Simulation summary

r2SCAN run on amorphous InGaZnO4, O atom (bonded to 1 Ga and 2 Zn; to 2 Ga and 2 Zn without the defect; 3.12 Å from the defect) at an O vacancy (charge 0; the missing O was bonded to 1 In, 1 Ga and 2 Zn; nearest metals Ga at 1.8 Å, In at 2.3 Å, Zn at 2.5 Å, Zn at 2.5 Å and Zn at 3.2 Å) (remark: such values missed their lab check; a learned potential made the glass) finished: ¹⁷O quadrupole coupling constant (C_Q) = -3.96 MHz, EFG asymmetry parameter η = 0.88